Simulation summary

With r2SCAN meta-GGA, we obtain for Rb3K2AgBi2 (space group #166) a cell volume per atom of 41.3 A^3/atom.
With GGA-PBEsol, we obtain for ordered Mg0.25Cd0.75Se0.25Te0.75 (space group #160) (sheared by +2.4% between the [11-20] and [0001] axes) a minimum optical phonon frequency ω_min at the Γ point (imaginary modes negative) of 23.12 1/cm.
Calculations on BaGaBO3F2 (space group #176) (at the lattice parameters of BaAlBO3F2) with HSE06 hybrid DFT yield a calculated direct gap E_g,dir of 7.719 eV.
With rev-vdW-DF2, we obtain for TiCu2Al2 (space group #139) a calculated energy band gap of 0.00 eV.
Calculations on digallium triselenide (space group #36) with MACE-MPA-0+D3(BJ) (machine-learned potential) yield an E_form of -0.54 eV/atom. Experimentally, Ga2Se3 (phase not stated) has a formation enthalpy of -405.85 kJ/mol (298 K).
Calculations on orthorhombic SrCuO2 (sheared by +3.6% between the [010] and [001] axes) with HSE12s yield a N(E) within ~0.2 eV of E_F of 0.131 states/eV per atom, a strain energy per atom of 4.756 meV per atom and a shear stress σ_s of 2.994 GPa.
With r²SCAN+rVV10, we obtain for ReNiPdSe6 (space group #149) an E_form of -0.19 eV/atom.
With r2SCAN meta-GGA, we obtain for Mg2BiSbO6 (space group #148) (remark: without LO-TO splitting) an ω_max(Γ) of 664 1/cm.